Formula	Symmetry	Case	Functional	Remark	Band-gap energy at the highest point of the r2SCAN stress–strain curve [eV]
SnO2	P42/mnm	rutile-type structure, in tension along [110], other stresses relaxed	r²SCAN	past the first instability in r2SCAN; on a coarse k-mesh that may miss the band edges	1.18